Simulation summary

Nb2PS10 (space group P21212)
functional: r²SCAN+rVV10 shifted to the HSE06 gap
calculated absorption onset relative to the band gap: 0.37 eV
energy at which direct absorption first reaches 10 per micrometre: 3.34 eV
direct contribution to the absorption coefficient at 589 nm: 0.00 per μm
ideal PCE at 0.5 μm absorber thickness (direct transitions only): 7.9 %

NpIn2I4Br2 (space group C2/m)
functional: r²SCAN+rVV10 shifted to the HSE06 gap
calculated absorption onset relative to the band gap: 0.17 eV
energy at which direct absorption first reaches 10 per micrometre: 2.57 eV
direct contribution to the absorption coefficient at 589 nm: 2.5 per μm
ideal PCE at 0.5 μm absorber thickness (direct transitions only): 21.1 %

VInCs2I6 (space group C2/m)
functional: r²SCAN+U+rVV10 shifted to the HSE06 gap
calculated absorption onset relative to the band gap: 0.05 eV
energy at which direct absorption first reaches 10 per micrometre: 1.40 eV
direct contribution to the absorption coefficient at 589 nm: 12 per μm
ideal PCE at 0.5 μm absorber thickness (direct transitions only): 26.5 %

Tl2Ag2USe4 (space group C2/m)
functional: r²SCAN+rVV10 shifted to the HSE06 gap
calculated absorption onset relative to the band gap: 0.09 eV
energy at which direct absorption first reaches 10 per micrometre: 2.47 eV
direct contribution to the absorption coefficient at 589 nm: 3.3 per μm
ideal PCE at 0.5 μm absorber thickness (direct transitions only): 26.0 %